{"formula": "TaNbSe8", "sg": "P422", "xc": "PET-OMAD-S (machine-learned potential)", "V/N [Å³ per atom]": 22.0}
{"formula": "InNaO", "sg": "P4/mmm", "xc": "rev-vdW-DF2", "V/N [Å³ per atom]": 17.2}